Simulation summary

With DFT-r2SCAN, we obtain for the hexagonal ScSn2 (10-10) surface (space group P6222, no. 180) a work function of 3.71 eV.

Calculations on the hexagonal MnFeGe (10-11) surface (space group P-62m, no. 189) with DFT-r2SCAN yield a work function of 4.22 eV.